[r²SCAN] Co₃PdN in Pm3̄m: B/G ratio = 2.79
[r²SCAN] Zr₁₀Ir₃Pt₃ in P6̄2m: B/G ratio = 3.36
[r²SCAN] VFeSb in P3̄m1 (remark: metallic, and in good metals electrons carry most of the heat): B/G ratio = 2.12, longitudinal acoustic velocity = 4.57 km s⁻¹, speed of sound (transverse waves) = 2.46 km s⁻¹, mean acoustic wave velocity = 2.75 km s⁻¹, Debye temperature = 323 K, theoretical minimum κL = 0.83 W m⁻¹ K⁻¹
[r²SCAN] La₄AgAl in P2₁/m (remark: metallic, and in good metals electrons carry most of the heat): B/G ratio = 3.46, longitudinal acoustic velocity = 2.95 km s⁻¹, speed of sound (transverse waves) = 1.35 km s⁻¹, mean acoustic wave velocity = 1.52 km s⁻¹, Debye temperature = 144 K, theoretical minimum κL = 0.32 W m⁻¹ K⁻¹
[r2SCAN+U] ZnMn2O6 in P-31m: B/G ratio = 3.77, speed of sound (transverse waves) = 2.88 km s⁻¹, mean acoustic wave velocity = 3.25 km s⁻¹, Debye temperature = 453 K
[r²SCAN] Ni8GaB2 in C2/m (remark: metallic, and in good metals electrons carry most of the heat): B/G ratio = 3.87, longitudinal acoustic velocity = 5.91 km s⁻¹, speed of sound (transverse waves) = 2.59 km s⁻¹, mean acoustic wave velocity = 2.93 km s⁻¹, Debye temperature = 405 K, theoretical minimum κL = 1.3 W m⁻¹ K⁻¹
[r2SCAN+U] SmVO₃ in P2₁/c: B/G ratio = 2.15, longitudinal acoustic velocity = 6.68 km s⁻¹, speed of sound (transverse waves) = 3.58 km s⁻¹, mean acoustic wave velocity = 4.00 km s⁻¹, Debye temperature = 525 K, theoretical minimum κL = 1.5 W m⁻¹ K⁻¹
[r²SCAN] Rh2FeIn in P4/mmm: B/G ratio = 3.11